## transition state for the gas-phase ligand-exchange reaction SiBr4 + AlI3 → SiBr3I + AlBrI2, on the singlet surface
ωB97X-D3(BJ) results
Al-Br distance (forming bond): 2.41 Å
Al-Br Mayer bond order (forming bond): 0.72